First-principles data

| compound | symmetry | case | theory | DOS within ~0.2 eV of EF [states/eV per atom] |
|---|---|---|---|---|
| NbInS4 | P-6m2, hexagonal | uniaxial [11-20] strain of +2% | optB86b-vdW | 1.003 |